monoclinic HfO2 (P21/c), Os on Hf's site, charge +3, spin 1/2, about C1 symmetry, nucleus: O with 1 Os at 2.16 Å, 3 Hf at 2.19 to 2.29 Å and 1 O at 2.47 Å, 2.16 Å from the atom with the most spin by r²SCAN on HSE06 geometries (remark: in a test radical the isotropic part was over 25% off the all-electron value) => isotropic ¹⁷O hyperfine coupling a -4.13 MHz, axial ¹⁷O hyperfine coupling b (A∥ = a + 2b) -3.75 MHz
monoclinic zirconium oxide (P2_1/c), Sc_Zr–Ge_Zr complex, charge 0, spin 1/2, about C1 symmetry, nucleus: O with 1 Ge at 1.86 Å and 1 Zr at 2.17 Å, with the most spin by PBEsol on HSE06 geometries (remark: a lower, rearranged state exists) => isotropic ¹⁷O hyperfine coupling a -33.8 MHz, axial ¹⁷O hyperfine coupling b (A∥ = a + 2b) -75.9 MHz, quadrupole coupling eQVzz/h of ¹⁷O 8.17 MHz, net spin on the atom (in its Voronoi cell) 0.495 electrons
alpha-aluminium oxide (R-3c), Zn_Al–C_O complex, charge +2, spin 1/2, about C1 symmetry, nucleus: O with 1 C at 1.41 Å and 2 Al at 1.88 to 1.98 Å, 1.41 Å from the atom with the most spin by HSE06 => isotropic ¹⁷O hyperfine coupling a -10.3 MHz, axial ¹⁷O hyperfine coupling b (A∥ = a + 2b) -15.5 MHz, quadrupole coupling eQVzz/h of ¹⁷O -7.92 MHz, field-gradient asymmetry η 0.14, net spin on the atom (in its Voronoi cell) 0.080 electrons, net s spin on the atom (in its PAW sphere) 0.001 electrons
HfZrO4 (Pc), Sr on Hf's site next to a vacancy of O, polar orthorhombic phase, Hf and Zr in alternate (001) planes, charge -1, spin 1/2, on the O site with 2 Hf and 1 Zr at a mean 2.11 Å, about C1 symmetry, nucleus: O with 2 Hf at 2.12 to 2.24 Å and 2 Zr at 2.15 to 2.21 Å, 2.21 Å from the atom with the most spin by PBEsol on HSE06 geometries => isotropic ¹⁷O hyperfine coupling a -11.5 MHz, axial ¹⁷O hyperfine coupling b (A∥ = a + 2b) -1.51 MHz, quadrupole coupling eQVzz/h of ¹⁷O -1.22 MHz, net spin on the atom (in its Voronoi cell) 0.013 electrons